{"compound": "ordered Sc0.5In0.5N", "space_group": "R-3m, No. 166", "system": "-1.2% (10-10) biaxial strain", "method": "PBEsol", "strain along the (10-10) plane normal [%]": 0.719}